We ran GGA-PBEsol on B1 RbH ((001) in-plane biaxial strain of +0.75%) and found that its lowest optical phonon at the zone centre (negative if imaginary) is 416.5 cm⁻¹.

We ran r²SCAN on orthorhombic Th2CoN3 in #71 and found that its volume is 14.1 Å³ per atom.

We ran GGA-PBE on cubic NiCoAl in #216 ((001) in-plane biaxial strain of -1.5%) and found that its density of states within about 0.2 eV of the Fermi level is 1.538 states/eV per atom, its mean Fermi velocity is 1.775 10⁵ m/s, its spin polarisation near the Fermi level is -66.87 %, its largest spin moment on one atom is 0.878 μB, its energy relative to the unstrained cell is 2.573 meV/atom and its mean in-plane stress, positive in tension is -1.721 GPa.

When rhombohedral Al2PAs in #160 ((11-20) in-plane biaxial strain of -2.4%) is calculated with GFN1-xTB (tight binding), the energy relative to the unstrained cell is 10.31 meV/atom and the mean in-plane stress, positive in tension is -3.231 GPa.

We ran PET-MAD-S 1.6 (machine-learned potential) on monoclinic BiSb3Se2Te4 in #8 and found that its formation energy is -0.22 eV per atom.

When hexagonal Hf2Ni3Si in #194 is calculated with GGA-PBE, the largest spin moment on one atom is 0.000 μB.

When B2 TiRu is calculated with GGA-PBE, the density is 8.460 g/cm³, the mean distance to the nearest neighbour is 2.668 Å, the lattice constant a is 3.081 Å and the mean distance from the Ru site to its 8 nearest neighbours is 2.668 Å. In the lab, TiRu (Pm-3m) shows a = 3.067 Å (B2).

We ran rev-vdW-DF2 on orthorhombic SnGeSe2 in #31 ((010) in-plane biaxial strain of -2.25%) and found that its energy relative to the unstrained cell is 7.636 meV/atom and its mean in-plane stress, positive in tension is -2.165 GPa.

When monoclinic HfZrO4 in #4 ((010) in-plane biaxial strain of +2.4%) is calculated with GGA-PBEsol, the volume is 11.8 Å³ per atom.

We ran optB86b-vdW on VAlO3 in R-3 and found that its net magnetic moment is 0.40 μB per atom.

We ran GGA-PBE on orthorhombic GaAlO3 in #31 ((001) in-plane biaxial strain of +0.5%) (remark: doubtful) and found that its hole mass (harmonic mean over directions) is 2.829 m_e.

When tetragonal Pb2Hg3Se5 in #119 is calculated with LDA, the mean electron effective mass is 0.23 electron masses.

When hexagonal Fe7Si4 in #187 is calculated with PET-OMat-S (machine-learned potential) (remark: without LO-TO splitting), the highest zone-center phonon frequency is 423 cm⁻¹.

We ran PET-OMAD-S+D3(BJ) (machine-learned potential) on hexagonal YAgO2 in #194 and found that its volume is 15.8 Å³ per atom.

When hexagonal CuSc2PbO6 in #187 is calculated with HSEsol, the net magnetic moment is 0.06 μB per atom.

When Ge4S2SeTe in Cm is calculated with RPBE, the computed band gap is 0.82 eV.